DFT-PBE predicts that Ta3Nb3AsP5 (space group Cm) (remark: doubtful: it includes the strain energy of another functional's geometry) has a formation energy of -0.9 eV per atom.

DFT-PBE predicts that CsAu3S2 (space group P-3m1) has a formation energy of -0.5 eV per atom.

PET-OMat-S (machine-learned potential) gives Cu2Pd5 (space group C2/m, No. 12) a formation energy of -0.1 eV per atom.

DFT-PBEsol predicts that NbWO4 (space group Cmmm, No. 65) has a formation energy of -2.3 eV per atom.

DFT-r2SCAN gives Ni2Pt2CoFe5 (space group Pmm2, No. 25) (remark: doubtful: it includes the strain energy of another functional's geometry) a formation energy of -0.1 eV per atom.

PBE+D3(BJ) gives a sheet of HfZrS3Se (space group Cm) (1 layer) a formation energy of -1.5 eV per atom.

DFT-r2SCAN gives Sn3ZrSi4S2O14 (space group Pm, No. 6) a formation energy of -2.2 eV per atom.

DFT-PBE predicts that ordered W0.5Mo0.5Si2 (space group C2/m, No. 12) has a formation energy of -0.4 eV per atom.